Formula  Space group  Case  Theory  κph ∥ a [W/(m K)]  b-axis lattice thermal conductivity [W/(m K)]  c-axis phonon thermal conductivity kph [W/(m K)]
BaSr2As2  P-3m1, no. 164  T = 600 K  r2SCAN+rVV10  1.1  1.1  1.1